Relaxed structures from a DFT study of interstitial O at the perfect basal screw dislocation in AlN (P63mc)

They can include metastable forms and reference structures, such as a clean host or a free molecule. Learned potentials proposed many of the starting structures, and made any amorphous part.

The defect in the perfect supercell (Al288N288O, charge -2), relaxed in r2SCAN:
577
Lattice="16.144 -14.9349 0 16.144 14.9349 0 0 0 12.4276" pbc="T T T"
N 14.343 -10.545 0.003
Al 17.914 -10.245 0.029
Al 12.552 -9.969 0
N 12.535 -8.066 0.002
N 17.928 -8.127 0.008
N 23.33 -8.055 0.003
Al 8.956 -7.484 0.002
N 8.956 -5.585 0.003
N 14.33 -5.567 -0.001
N 19.728 -5.602 -0.001
N 25.122 -5.579 0.001
Al 7.159 -4.993 0.001
Al 12.54 -4.988 0.001
Al 17.932 -5.026 0.001
Al 23.325 -4.996 -0.001
N 7.155 -3.096 0
N 12.541 -3.089 0.001
N 17.933 -3.11 0.001
N 23.324 -3.094 0.001
N 28.697 -3.101 0.005
Al 3.627 -2.618 0.027
Al 8.943 -2.497 0
Al 14.34 -2.517 0.001
Al 19.727 -2.524 0
Al 25.117 -2.507 0.001
N 8.952 -0.599 -0.001
N 14.341 -0.613 0.001
N 19.728 -0.619 0.001
N 25.113 -0.607 0.002
N 30.477 -0.612 0.013
Al 12.546 -0.021 0
Al 17.933 -0.033 0.001
Al 23.319 -0.026 0.001
Al 28.703 -0.009 0.004
N 12.556 1.879 0.001
N 17.935 1.868 0.002
N 23.317 1.874 0.002
N 28.709 1.892 0
Al 8.971 2.479 0.003
Al 14.348 2.462 0.001
Al 19.729 2.456 0.002
Al 25.113 2.468 0.001
N 8.983 4.382 0.001
N 14.351 4.361 0.002
N 19.728 4.355 0.003
N 25.105 4.366 0.002
Al 17.935 4.944 0.003
Al 23.314 4.949 0.002
Al 7.183 4.977 0.001
Al 12.556 4.954 0.001
N 17.934 6.841 0.004
N 23.312 6.844 0.003
N 12.556 6.852 0.001
Al 14.35 7.434 0.006
Al 19.729 7.43 0.004
Al 8.975 7.455 0
N 14.346 9.325 0.013
N 19.731 9.323 0.008
Al 12.56 9.937 0.003
Al 17.934 9.909 0.006
N 17.933 11.796 0.004
Al 14.351 12.424 0
N 17.857 -12.314 0.11
N 3.682 -0.803 0.111
Al 20.634 -9.954 1.538
Al 17.039 -7.532 1.54
Al 20.625 -5.009 1.545
N 0.92 -0.595 1.518
Al 31.412 0.006 1.54
N 4.457 1.863 1.506
Al 6.25 2.474 1.528
N 15.225 -13.033 1.577
Al 16.979 -12.319 1.643
N 11.647 -10.556 1.556
Al 15.196 -9.914 1.579
N 9.85 -8.074 1.557
N 15.202 -8.023 1.559
N 20.639 -8.049 1.564
Al 11.644 -7.478 1.555
Al 22.424 -7.476 1.552
N 6.284 -5.611 1.559
N 11.643 -5.577 1.556
N 17.03 -5.597 1.555
N 22.429 -5.574 1.554
Al 9.849 -4.99 1.556
Al 15.241 -5.008 1.555
Al 26.016 -4.993 1.555
N 4.502 -3.171 1.601
N 9.849 -3.091 1.555
N 15.238 -3.1 1.555
N 20.629 -3.101 1.552
N 26.014 -3.093 1.556
Al 6.268 -2.508 1.563
Al 11.642 -2.502 1.554
Al 17.035 -2.522 1.552
Al 22.422 -2.515 1.553
Al 27.809 -2.502 1.556
N 6.294 -0.611 1.572
N 11.648 -0.604 1.554
N 17.035 -0.617 1.554
N 22.421 -0.613 1.555
N 27.802 -0.603 1.558
Al 4.489 -0.043 1.569
Al 9.849 -0.014 1.551
Al 15.241 -0.029 1.554
Al 20.626 -0.032 1.554
Al 26.013 -0.016 1.556
N 9.869 1.886 1.555
N 15.245 1.872 1.554
N 20.626 1.869 1.555
N 26.008 1.883 1.554
Al 11.657 2.469 1.555
Al 17.038 2.457 1.555
Al 22.42 2.461 1.555
Al 27.807 2.477 1.552
N 6.289 4.38 1.554
N 11.665 4.369 1.556
N 17.039 4.355 1.556
N 22.417 4.359 1.556
Al 15.247 4.948 1.556
Al 20.624 4.946 1.557
Al 9.87 4.964 1.554
Al 26.001 4.961 1.555
N 15.247 6.844 1.558
N 20.624 6.843 1.56
N 9.874 6.865 1.554
Al 11.664 7.45 1.555
Al 17.039 7.434 1.56
Al 22.42 7.434 1.557
N 11.664 9.349 1.558
N 17.038 9.328 1.563
Al 15.25 9.934 1.556
Al 20.632 9.896 1.576
N 15.249 11.832 1.555
Al 17.046 12.423 1.552
N 16.947 -10.414 1.693
N 17.919 -13.033 3.116
Al 14.329 -12.444 3.116
N 14.306 -10.543 3.127
N 19.723 -10.543 3.095
Al 12.53 -9.961 3.117
Al 17.932 -9.912 3.147
N 12.532 -8.06 3.114
N 23.328 -8.065 3.105
N 17.945 -8.02 3.133
Al 8.957 -7.484 3.111
Al 14.329 -7.463 3.115
Al 19.737 -7.467 3.107
N 8.959 -5.586 3.112
N 14.331 -5.565 3.115
N 19.734 -5.566 3.109
N 25.119 -5.58 3.108
Al 7.165 -4.997 3.113
Al 12.539 -4.988 3.11
Al 17.929 -5.008 3.101
Al 23.323 -4.994 3.106
N 7.171 -3.101 3.118
N 12.541 -3.088 3.108
N 17.932 -3.1 3.107
N 23.324 -3.092 3.108
N 28.707 -3.092 3.108
Al 3.587 -2.509 3.114
Al 8.956 -2.5 3.112
Al 14.339 -2.511 3.106
Al 19.728 -2.52 3.104
Al 25.118 -2.506 3.108
N 3.585 -0.612 3.128
N 8.967 -0.601 3.112
N 14.342 -0.61 3.107
N 19.728 -0.616 3.107
N 25.114 -0.606 3.109
N 30.507 -0.598 3.103
Al 1.797 0.006 3.093
Al 7.17 -0.007 3.111
Al 12.547 -0.02 3.107
Al 17.933 -0.032 3.107
Al 23.32 -0.024 3.108
Al 28.711 -0.012 3.107
N 7.166 1.893 3.095
N 12.556 1.879 3.108
N 17.936 1.869 3.108
N 23.317 1.876 3.108
N 28.683 1.887 3.113
Al 3.569 2.483 3.063
Al 8.958 2.477 3.101
Al 14.348 2.462 3.108
Al 19.729 2.457 3.109
Al 25.111 2.469 3.108
N 8.975 4.378 3.106
N 14.352 4.362 3.109
N 19.728 4.356 3.11
N 25.104 4.368 3.109
Al 17.934 4.945 3.11
Al 7.176 4.965 3.101
Al 12.559 4.958 3.107
Al 23.312 4.952 3.111
N 17.933 6.84 3.112
N 23.311 6.849 3.114
N 12.562 6.858 3.108
Al 14.354 7.447 3.11
Al 19.725 7.431 3.117
Al 8.973 7.453 3.106
N 14.354 9.345 3.112
N 19.722 9.321 3.124
Al 12.564 9.944 3.109
Al 17.936 9.935 3.113
N 17.934 11.832 3.112
Al 14.361 12.44 3.108
Al 20.626 -9.966 4.646
N 4.476 1.9 4.634
Al 6.267 2.481 4.648
N 15.235 -13.032 4.662
Al 17.037 -12.44 4.661
N 11.636 -10.558 4.668
N 17.029 -10.537 4.681
Al 15.237 -9.958 4.663
N 9.849 -8.072 4.666
N 15.234 -8.052 4.663
N 20.635 -8.06 4.658
Al 11.641 -7.476 4.666
Al 17.031 -7.458 4.666
Al 22.425 -7.481 4.656
N 6.269 -5.593 4.666
N 11.643 -5.576 4.665
N 17.027 -5.561 4.665
N 22.426 -5.577 4.659
Al 9.85 -4.989 4.665
Al 15.233 -4.986 4.665
Al 20.63 -4.991 4.659
Al 26.017 -4.992 4.66
N 4.477 -3.103 4.673
N 9.854 -3.091 4.666
N 15.236 -3.087 4.663
N 20.631 -3.09 4.661
N 26.017 -3.092 4.661
Al 6.266 -2.5 4.667
Al 11.646 -2.502 4.664
Al 17.035 -2.515 4.66
Al 22.424 -2.508 4.66
Al 27.814 -2.501 4.663
N 0.901 -0.594 4.661
N 6.274 -0.6 4.665
N 11.653 -0.603 4.663
N 17.035 -0.613 4.661
N 22.422 -0.609 4.661
N 27.809 -0.603 4.662
Al 4.474 -0.002 4.666
Al 9.857 -0.011 4.663
Al 15.24 -0.028 4.661
Al 20.626 -0.029 4.66
Al 26.015 -0.017 4.662
Al 31.4 0 4.664
N 9.863 1.888 4.655
N 15.246 1.872 4.66
N 20.626 1.871 4.662
N 26.001 1.881 4.663
Al 11.655 2.471 4.659
Al 17.038 2.457 4.662
Al 22.42 2.461 4.662
Al 27.793 2.477 4.665
N 6.281 4.384 4.654
N 11.664 4.371 4.66
N 17.039 4.355 4.662
N 22.416 4.359 4.664
Al 20.624 4.947 4.665
Al 9.869 4.964 4.657
Al 15.248 4.953 4.662
Al 25.994 4.963 4.666
N 20.623 6.842 4.667
N 9.874 6.865 4.658
N 15.249 6.851 4.662
Al 17.041 7.445 4.665
Al 22.413 7.445 4.665
Al 11.666 7.452 4.66
N 17.041 9.342 4.667
N 11.667 9.352 4.662
Al 15.252 9.945 4.664
Al 20.619 9.938 4.67
N 15.25 11.842 4.663
Al 17.046 12.446 4.669
N 17.933 -13.033 6.188
Al 14.338 -12.447 6.215
N 14.329 -10.544 6.214
N 19.73 -10.54 6.202
Al 12.542 -9.965 6.216
Al 17.935 -9.942 6.21
N 12.538 -8.063 6.216
N 23.329 -8.063 6.207
N 17.937 -8.04 6.211
Al 8.954 -7.482 6.219
Al 14.336 -7.474 6.216
Al 19.732 -7.472 6.207
N 8.955 -5.583 6.218
N 14.333 -5.572 6.216
N 19.73 -5.569 6.21
N 25.119 -5.579 6.212
Al 7.161 -4.991 6.221
Al 12.541 -4.99 6.218
Al 17.933 -4.992 6.216
Al 23.324 -4.992 6.211
N 7.165 -3.095 6.221
N 12.543 -3.09 6.218
N 17.934 -3.09 6.216
N 23.324 -3.092 6.213
N 28.709 -3.092 6.216
Al 3.582 -2.493 6.226
Al 8.953 -2.498 6.219
Al 14.339 -2.506 6.217
Al 19.73 -2.512 6.215
Al 25.118 -2.505 6.214
N 3.587 -0.597 6.214
N 8.963 -0.6 6.215
N 14.342 -0.607 6.216
N 19.729 -0.612 6.215
N 25.113 -0.606 6.214
N 30.503 -0.596 6.22
Al 1.79 0.002 6.248
Al 7.164 -0.006 6.218
Al 12.547 -0.019 6.216
Al 17.933 -0.031 6.215
Al 23.32 -0.023 6.215
Al 28.711 -0.011 6.219
N 7.176 1.895 6.201
N 12.556 1.88 6.21
N 17.935 1.869 6.215
N 23.316 1.876 6.217
N 28.688 1.889 6.215
Al 3.581 2.487 6.199
Al 8.964 2.478 6.209
Al 14.349 2.462 6.213
Al 19.729 2.456 6.216
Al 25.109 2.469 6.218
N 8.975 4.38 6.209
N 14.352 4.361 6.213
N 19.728 4.353 6.216
N 25.1 4.369 6.219
Al 17.936 4.946 6.215
Al 7.177 4.968 6.206
Al 12.561 4.959 6.211
Al 23.31 4.955 6.218
N 17.936 6.841 6.215
N 12.563 6.859 6.212
N 23.308 6.853 6.218
Al 14.355 7.449 6.215
Al 19.726 7.441 6.218
Al 8.975 7.455 6.21
N 14.355 9.347 6.216
N 19.724 9.336 6.219
Al 12.565 9.944 6.215
Al 17.934 9.948 6.223
N 17.932 11.845 6.225
Al 14.364 12.442 6.222
Al 17.022 -12.409 7.715
N 17.019 -10.507 7.73
N 4.492 1.9 7.74
N 15.231 -13.032 7.756
N 11.644 -10.557 7.769
Al 15.233 -9.954 7.767
Al 20.634 -9.952 7.753
N 9.851 -8.072 7.77
N 15.229 -8.05 7.768
N 20.639 -8.049 7.753
Al 11.644 -7.479 7.771
Al 17.033 -7.475 7.769
Al 22.428 -7.474 7.76
N 6.271 -5.594 7.773
N 11.642 -5.578 7.77
N 17.029 -5.57 7.765
N 22.428 -5.572 7.763
Al 9.849 -4.989 7.772
Al 15.236 -4.993 7.769
Al 20.629 -4.996 7.767
Al 26.017 -4.992 7.766
N 4.48 -3.113 7.767
N 9.85 -3.09 7.773
N 15.237 -3.091 7.769
N 20.63 -3.093 7.767
N 26.013 -3.093 7.766
Al 6.261 -2.494 7.775
Al 11.643 -2.503 7.772
Al 17.035 -2.516 7.772
Al 22.424 -2.511 7.768
Al 27.809 -2.501 7.768
N 0.918 -0.572 7.818
N 6.277 -0.597 7.765
N 11.649 -0.604 7.77
N 17.035 -0.614 7.77
N 22.422 -0.611 7.768
N 27.799 -0.603 7.766
Al 4.472 -0.008 7.779
Al 9.849 -0.013 7.773
Al 15.24 -0.027 7.77
Al 20.626 -0.03 7.77
Al 26.011 -0.016 7.768
Al 31.419 -0.002 7.786
N 9.874 1.887 7.757
N 15.245 1.873 7.768
N 20.626 1.87 7.77
N 26.007 1.883 7.771
Al 6.277 2.484 7.762
Al 11.661 2.471 7.763
Al 17.038 2.457 7.768
Al 22.42 2.461 7.77
Al 27.805 2.477 7.773
N 6.289 4.391 7.758
N 11.668 4.371 7.763
N 17.04 4.355 7.768
N 22.416 4.358 7.77
Al 15.247 4.948 7.766
Al 20.624 4.946 7.769
Al 9.875 4.966 7.76
Al 25.999 4.962 7.771
N 15.247 6.843 7.765
N 20.624 6.84 7.767
N 9.875 6.867 7.762
Al 17.039 7.435 7.766
Al 22.413 7.445 7.772
Al 11.666 7.451 7.765
N 11.665 9.35 7.765
N 17.037 9.325 7.764
Al 15.255 9.943 7.771
Al 20.621 9.935 7.771
N 15.255 11.84 7.774
Al 17.055 12.472 7.797
N 17.919 -12.923 9.207
Al 14.372 -12.457 9.33
N 14.328 -10.552 9.317
N 19.741 -10.507 9.297
Al 12.547 -9.969 9.321
Al 17.931 -9.952 9.296
N 12.538 -8.065 9.321
N 23.334 -8.05 9.308
N 17.94 -8.042 9.305
Al 8.955 -7.482 9.324
Al 14.336 -7.472 9.323
Al 19.733 -7.483 9.314
N 8.954 -5.584 9.324
N 14.333 -5.571 9.32
N 19.732 -5.575 9.315
N 25.123 -5.577 9.319
Al 7.159 -4.987 9.329
Al 12.542 -4.99 9.324
Al 17.93 -5.014 9.328
Al 23.324 -4.996 9.32
N 7.157 -3.09 9.331
N 12.542 -3.09 9.324
N 17.933 -3.103 9.323
N 23.324 -3.094 9.32
N 28.695 -3.1 9.319
Al 3.581 -2.506 9.327
Al 8.944 -2.494 9.327
Al 14.34 -2.512 9.325
Al 19.728 -2.523 9.324
Al 25.118 -2.507 9.321
N 3.606 -0.643 9.289
N 8.95 -0.598 9.325
N 14.341 -0.61 9.323
N 19.728 -0.618 9.323
N 25.113 -0.607 9.322
N 30.47 -0.61 9.314
Al 7.134 0.001 9.341
Al 12.546 -0.02 9.323
Al 17.934 -0.033 9.323
Al 23.32 -0.025 9.323
Al 28.699 -0.01 9.32
N 7.208 1.902 9.297
N 12.556 1.881 9.319
N 17.935 1.869 9.323
N 23.317 1.874 9.323
N 28.703 1.89 9.325
Al 3.595 2.52 9.3
Al 8.982 2.48 9.309
Al 14.348 2.462 9.321
Al 19.729 2.456 9.323
Al 25.113 2.468 9.324
N 8.989 4.383 9.311
N 14.351 4.361 9.321
N 19.728 4.354 9.323
N 25.105 4.367 9.324
Al 17.934 4.943 9.322
Al 7.195 4.984 9.305
Al 12.557 4.955 9.319
Al 23.313 4.952 9.323
N 17.933 6.838 9.321
N 23.31 6.848 9.322
N 12.557 6.853 9.319
Al 14.35 7.435 9.316
Al 19.728 7.427 9.321
Al 8.979 7.458 9.316
N 14.346 9.326 9.312
N 19.73 9.312 9.319
Al 12.561 9.938 9.32
Al 17.94 9.911 9.315
N 17.942 11.784 9.314
Al 14.35 12.428 9.324
Al 1.85 0.096 9.51
N 16.995 -10.484 10.791
N 4.602 2.014 10.814
N 15.28 -13.068 10.874
Al 17.11 -12.428 10.864
N 11.648 -10.558 10.876
Al 20.654 -9.959 10.86
Al 15.239 -9.948 10.864
N 9.85 -8.074 10.876
N 15.217 -8.046 10.875
N 20.643 -8.047 10.858
Al 11.645 -7.48 10.876
Al 17.046 -7.536 10.895
Al 22.428 -7.482 10.87
N 6.277 -5.61 10.878
N 11.642 -5.579 10.876
N 17.032 -5.601 10.877
N 22.431 -5.576 10.873
Al 9.849 -4.989 10.877
Al 15.244 -5.007 10.875
Al 20.626 -5.015 10.878
Al 26.018 -4.993 10.874
N 4.482 -3.153 10.866
N 9.849 -3.091 10.877
N 15.24 -3.099 10.875
N 20.629 -3.105 10.876
N 26.013 -3.094 10.875
Al 6.237 -2.465 10.879
Al 11.641 -2.502 10.876
Al 17.036 -2.523 10.877
Al 22.422 -2.517 10.875
Al 27.809 -2.504 10.876
N 6.221 -0.575 10.881
N 11.647 -0.603 10.875
N 17.035 -0.618 10.876
N 22.421 -0.614 10.876
N 27.801 -0.605 10.877
Al 9.846 -0.011 10.875
Al 15.241 -0.029 10.876
Al 20.626 -0.032 10.876
Al 26.012 -0.018 10.876
Al 31.376 -0.04 10.875
Al 4.297 0.091 10.921
N 9.87 1.89 10.872
N 15.245 1.872 10.875
N 20.626 1.869 10.876
N 26.01 1.882 10.877
Al 6.338 2.526 10.854
Al 11.658 2.47 10.874
Al 17.038 2.457 10.876
Al 22.42 2.459 10.876
Al 27.81 2.476 10.877
N 6.332 4.427 10.858
N 11.665 4.37 10.874
N 17.039 4.355 10.877
N 22.417 4.357 10.877
Al 15.245 4.948 10.875
Al 20.624 4.944 10.877
Al 9.869 4.965 10.872
Al 26.002 4.961 10.877
N 15.244 6.846 10.875
N 20.624 6.839 10.878
N 9.872 6.866 10.873
Al 11.665 7.448 10.874
Al 17.039 7.431 10.875
Al 22.418 7.436 10.877
N 11.666 9.347 10.875
N 17.035 9.323 10.876
Al 15.23 9.899 10.876
Al 20.627 9.909 10.869
N 15.2 11.769 10.876
Al 17.001 12.325 10.852
N 16.905 14.146 10.853
O 2.543 0.833 11.173
Al 1.864 -0.284 12.319
Al 3.539 2.483 12.336
Al 14.382 -12.451 12.422
N 19.815 -10.495 12.41
Al 14.33 -7.465 12.425
Al 19.706 -7.538 12.423
Al 7.138 -0.005 12.415
N 7.192 1.899 12.425
